We ran GGA-PBEsol on OsTlBr₆ in No. 166 (in the OsTlCl₆ lattice) and found that its highest spin magnetic moment among all atomic sites is 1.357 Bohr magnetons.
When Na₂MnF₆ in No. 162 (AFM stacking of FM (11-20) layers) is calculated with PBEsol+SOC, the highest spin magnetic moment among all atomic sites is 2.686 Bohr magnetons and the maximum absolute site-resolved orbital moment m_orb is 0.024 Bohr magnetons.
We ran MS-B86bl on Ce₃Pt₄Ge₂Si₂ in No. 71 and found that its highest spin magnetic moment among all atomic sites is 0.639 Bohr magnetons.
When CuP₂CrSe₆ in No. 5 is calculated with PBEsol+SOC, the highest spin magnetic moment among all atomic sites is 2.902 Bohr magnetons and the maximum absolute site-resolved orbital moment m_orb is 0.008 Bohr magnetons.
We ran HSE on TlCrO2Cl2 in Pmm2 (spins alternating (010) planes) and found that its highest spin magnetic moment among all atomic sites is 2.654 Bohr magnetons.
When U₃O₈ in No. 65 ((010) plane strained biaxially by +0.75%) is calculated with MS1, the highest spin magnetic moment among all atomic sites is 0.864 Bohr magnetons, the E_strained − E_unstrained is 1.415 meV/atom and the average in-plane normal stress (+ tensile, − compressive) is 2.613 GPa.
When VSn₂PtSe₈ in No. 156 (+0.8% strain applied along the [0001] axis) is calculated with HSEsol, the highest spin magnetic moment among all atomic sites is 1.537 Bohr magnetons.
When Mn₃GaVSe₈ in No. 160 ((0001) plane strained biaxially by -0.5%) is calculated with HSE (remark: doubtful), the highest spin magnetic moment among all atomic sites is 3.466 Bohr magnetons.
We ran HSE on MgV₂P₂O₁₀ in No. 12 (under uniaxial strain of +2% in the [010] direction, other dimensions fixed) and found that its highest spin magnetic moment among all atomic sites is 1.049 Bohr magnetons, its E_strained − E_unstrained is 3.718 meV/atom and its stress along the uniaxial loading direction (positive for tension) is 5.295 GPa.
We ran HSE on Rb₂MnCl₆ in No. 225 (parallel spin alignment) and found that its highest spin magnetic moment among all atomic sites is 3.234 Bohr magnetons.
As measured, Ni2GeO4 (Fd-3m) has an ordered moment of 2.2 μB (cubic, for Ni, 4.2 K). When spinel Ni₂GeO₄ is calculated with LDA+U, the highest spin magnetic moment among all atomic sites is 1.760 Bohr magnetons.
When Ba₂CoB₂O₆ in No. 166 ((0001) plane strained biaxially by +2.4%) is calculated with HSEsol, the highest spin magnetic moment among all atomic sites is 2.740 Bohr magnetons.
We ran HSE on NbVF₆ in No. 139 ((110) plane strained biaxially by +2%) and found that its highest spin magnetic moment among all atomic sites is 2.644 Bohr magnetons.
We ran MS1 on NaMoTl₂F₆ in No. 225 and found that its highest spin magnetic moment among all atomic sites is 2.568 Bohr magnetons.
We ran GGA-PBEsol on Cu2CoCl4 in I-42m and found that its highest spin magnetic moment among all atomic sites is 2.212 Bohr magnetons and its hole effective mass (harmonic mean over directions) is 1.751 m0.
We ran HSE03 on MoSbF₆ in No. 148 and found that its highest spin magnetic moment among all atomic sites is 2.625 Bohr magnetons.
We ran WC on RbFeF₆ in No. 166 (parallel spin alignment) and found that its highest spin magnetic moment among all atomic sites is 2.349 Bohr magnetons.
When Tl₄MnSnF₁₂ in No. 166 (at 6 GPa) is calculated with PBEsol+U, the highest spin magnetic moment among all atomic sites is 2.914 Bohr magnetons.
We ran HSE on MnGa₂SbO₈ in No. 65 (at 10 GPa) and found that its highest spin magnetic moment among all atomic sites is 2.574 Bohr magnetons.
In experiments on LaFeO3 (Pnma), the ordered moment is 4.6 μB (for Fe). We ran WC on LaFeO₃ in No. 167 (magnetic moments in a 90° spiral) (remark: doubtful) and found that its highest spin magnetic moment among all atomic sites is 3.018 Bohr magnetons.
We ran GAM on Eu2H3Cl in P-3m1 (+2.4% biaxial strain in the (0001) plane, other dimensions held) and found that its highest spin magnetic moment among all atomic sites is 6.765 Bohr magnetons, its E_strained − E_unstrained is 4.984 meV/atom and its average in-plane normal stress (+ tensile, − compressive) is 2.153 GPa.
We ran r²SCAN on a sheet of TiCl₃ and found that its highest spin magnetic moment among all atomic sites is 0.884 Bohr magnetons.
We ran TASK on BiVCl₆ in No. 148 and found that its highest spin magnetic moment among all atomic sites is 2.015 Bohr magnetons.
We ran PBEsol+SOC on Sc₅MnPd₄ in No. 123 (spin-polarized, FM) (remark: doubtful) and found that its highest spin magnetic moment among all atomic sites is 1.373 Bohr magnetons.
We ran HSE on CdMoF6 in R-3 and found that its highest spin magnetic moment among all atomic sites is 1.729 Bohr magnetons.
We ran PBEsol+U on Gd2CN2O2 in P-3m1 and found that its highest spin magnetic moment among all atomic sites is 6.849 Bohr magnetons.
We ran HSE on Li2MnCl4 in I-42m and found that its highest spin magnetic moment among all atomic sites is 4.292 Bohr magnetons.
We ran PBEsol+U on TGG (Tb₃Ga₅O₁₂) and found that its highest spin magnetic moment among all atomic sites is 5.892 Bohr magnetons.
When CdMnSSe in No. 25 is calculated with PBEsol+SOC, the highest spin magnetic moment among all atomic sites is 4.295 Bohr magnetons and the maximum absolute site-resolved orbital moment m_orb is 0.008 Bohr magnetons.
We ran r²SCAN on CsK2RhO2 in I4/mmm (+3% biaxial strain in the (001) plane) and found that its highest spin magnetic moment among all atomic sites is 1.399 Bohr magnetons, its E_strained − E_unstrained is 5.981 meV/atom and its average in-plane normal stress (+ tensile, − compressive) is 1.426 GPa.
Experiment gives RbMnCl3 (phase not stated) an ordered moment of 3.9 μB (for Mn, 4.2 K, from (100)+(003)+(101) magnetic lines, neutron diffraction). When RbMnCl₃ in No. 221 is calculated with DSH, the highest spin magnetic moment among all atomic sites is 4.655 Bohr magnetons.
When Zn₂CrO₄ in No. 15 is calculated with BLYP, the highest spin magnetic moment among all atomic sites is 1.740 Bohr magnetons.